RPBE//rev-vdW-DF2 predicts that the reaction cyclo[C(CH2CH3)(SiH)CHCHCHCH]* → (EtCp)* + SiH* on Co/Si-terminated CoSi2(110) has an E<sub>TS</sub> − E<sub>IS</sub>, with the adsorbed reactant as initial state of 0.63 eV. r²SCAN+rVV10//rev-vdW-DF2 predicts that the loss of one I atom from adsorbed CH<sub>3</sub>I to the Pt(111) surface, leaving CH<sub>3</sub>* and I* (remark: the same calculation in rev-vdW-DF2 missed its lab check) has an E<sub>TS</sub> − E<sub>IS</sub>, with the adsorbed reactant as initial state of 0.56 eV and a transition-state level on the energy profile, with the gas-phase reactant as zero of -0.70 eV. optB88-vdW//rev-vdW-DF2 gives the decomposition of HCOOH* to COOH* + H* over Ru(0001) in the presence of coadsorbed cyclopentadienyl (Cp) at 1.9 nm⁻² (A = 1.59 nm²) (remark: the same calculation in rev-vdW-DF2 missed its lab check on clean surfaces' barriers) an E<sub>TS</sub> − E<sub>IS</sub>, with the adsorbed reactant as initial state of 0.30 eV and a reverse activation energy relative to the separately adsorbed products of 1.11 eV. RPBE//rev-vdW-DF2 predicts that the reaction Al(CH3)* → Al* + CH3* on Al-terminated γ-TiAl(110) precovered with 11.0 C per nm² (1.37 nm² cell) (remark: the surface itself rearranges; the layer rearranges into a lower form than its reference; the layer has a lower arrangement that the search missed; the saddle has no imaginary mode on a rigid slab; counts from the reactant's rearranged layer; may include a further rebuilding of the surface) has an E<sub>TS</sub> − E<sub>IS</sub>, with the adsorbed reactant as initial state of 1.26 eV. RPBE//rev-vdW-DF2 predicts that the reaction Rh(cod)(Cp)* → Rh(cyclo[CH2CH2CHCHCH2CHCHCH])(Cp)* + H* on Rh(100) (cod: 1,5-cyclooctadiene) has an E<sub>TS</sub> − E<sub>IS</sub>, with the adsorbed reactant as initial state of 1.12 eV and a transition-state level on the energy profile, with the gas-phase reactant as zero of 0.84 eV. optB88-vdW//rev-vdW-DF2 gives the reaction Al(N(CH3)2)3* → Al(N(CH3)2)2* + N(CH3)2* on Al-terminated D023-ZrAl3(110) (remark: the same calculation in rev-vdW-DF2 missed its lab check) an E<sub>TS</sub> − E<sub>IS</sub>, with the adsorbed reactant as initial state of 0.61 eV and a transition-state level on the energy profile, with the gas-phase reactant as zero of -2.31 eV. r²SCAN+rVV10//rev-vdW-DF2 predicts that the cleavage of AlClI<sub>3</sub>* into AlI<sub>3</sub>* and Cl* on Al/Cu-terminated η2-CuAl(001) (setting with b shortest and a longest) (remark: the same calculation in rev-vdW-DF2 missed its lab check) has an E<sub>TS</sub> − E<sub>IS</sub>, with the adsorbed reactant as initial state of 0.03 eV. rev-vdW-DF2 predicts that the reaction CH3CH2OH* → CH3CHOH* + H* on Ir(111) precovered with 2.5 Me-amd per nm² (1.61 nm² cell, Me-amd: N,N'-dimethylacetamidinate) (remark: this method missed its lab check on clean surfaces' barriers) has an E<sub>TS</sub> − E<sub>IS</sub>, with the adsorbed reactant as initial state of 0.83 eV and a reverse activation energy relative to the separately adsorbed products of 0.83 eV. optB88-vdW//rev-vdW-DF2 gives the dissociation of adsorbed MoO<sub>2</sub>Cl<sub>2</sub> into adsorbed MoO<sub>2</sub>Cl and Cl on I-covered, Si-terminated tetragonal MoSi<sub>2</sub>(112) (5.6 I nm⁻²) (A = 1.24 nm²) (remark: the same calculation in rev-vdW-DF2 missed its lab check on clean surfaces' barriers; the surface itself rearranges; the layer rearranges into a higher form than its reference, and a lower one may exist; the search may have missed a lower arrangement of the layer; only an estimate, as no saddle converged; further bonds break past the saddle) an E<sub>TS</sub> − E<sub>IS</sub>, with the adsorbed reactant as initial state of 0.47 eV, a transition-state level on the energy profile, with the gas-phase reactant as zero of -1.18 eV and a change in apparent activation energy relative to the clean surface, both measured from the gas phase of 1.62 eV. RPBE//rev-vdW-DF2 predicts that the reaction SiHN(CH3)2* → SiN(CH3)2* + H* on Si/Ti-terminated Ti5Si3(0001) (remark: the program warned about an electronic state; the barrier may be too low, as DFT didn't follow the whole path) has an E<sub>TS</sub> − E<sub>IS</sub>, with the adsorbed reactant as initial state of 0.77 eV. RPBE//rev-vdW-DF2 predicts that the loss of one H atom from adsorbed Mo(CH<sub>2</sub>CHCHCH<sub>2</sub>)<sub>2</sub> to the Mo(110) surface, leaving Mo(CH<sub>2</sub>CHCHCH<sub>2</sub>)(CH<sub>2</sub>CHCHCH)* and H* has an E<sub>TS</sub> − E<sub>IS</sub>, with the adsorbed reactant as initial state of 0.62 eV. RPBE//rev-vdW-DF2 predicts that the reaction Ta(CH3)3Cl2* → Ta(CH3)2Cl2* + CH3* on Al-terminated Al3Ta(110) precovered with 17.2 H per nm² (1.4 nm² cell) (remark: the surface itself rearranges; the layer rearranges into a higher form than its reference, and a lower one may exist; the search may have missed a lower arrangement of the layer; may include a further rebuilding of the surface; only an estimate, as no saddle converged; DFT didn't follow the whole path; the reactant is unbound in this method, so this means little) has an E<sub>TS</sub> − E<sub>IS</sub>, with the adsorbed reactant as initial state of 1.30 eV. optB88-vdW//rev-vdW-DF2 gives the reaction Ni(acac)2* → Ni(acac)* + acac* on Ni/Si-terminated NiSi(111) precovered with 2.6 Si per nm² (1.54 nm² cell, acac: acetylacetonate) (remark: the same calculation in rev-vdW-DF2 missed its lab check on clean surfaces' barriers; DFT didn't follow the whole path) an E<sub>TS</sub> − E<sub>IS</sub>, with the adsorbed reactant as initial state of 0.08 eV and a transition-state level on the energy profile, with the gas-phase reactant as zero of -1.76 eV. optB88-vdW//rev-vdW-DF2 gives the surface reaction CH<sub>3</sub>CHCHC(ads) → CH<sub>3</sub>CCHC(ads) + H(ads) on ScSi(010) with mixed Sc/Si termination (c < a < b) (remark: the same calculation in rev-vdW-DF2 missed its lab check) an E<sub>TS</sub> − E<sub>IS</sub>, with the adsorbed reactant as initial state of 0.80 eV. optB88-vdW//rev-vdW-DF2 gives the reaction MoO2Br2* → MoO2Br* + Br* on Si-terminated Mo3Si(110) precovered with 7.4 CH3 per nm² (1.35 nm² cell) (remark: the same calculation in rev-vdW-DF2 missed its lab check on clean surfaces' barriers; the surface itself rearranges; the layer rearranges into a higher form than its reference, and a lower one may exist; the layer has a lower arrangement that the search missed) an E<sub>TS</sub> − E<sub>IS</sub>, with the adsorbed reactant as initial state of 0.53 eV. optB88-vdW//rev-vdW-DF2 predicts that the reaction Ru(dmbd)* → Ru(CH3C(CH)C(CH2)CH3)* + H* on Al/Ru-terminated RuAl(110) (dmbd: 2,3-dimethylbutadiene) (remark: the same calculation in rev-vdW-DF2 missed its lab check; the barrier may be too low, as DFT didn't follow the whole path) has an E<sub>TS</sub> − E<sub>IS</sub>, with the adsorbed reactant as initial state of 0.86 eV.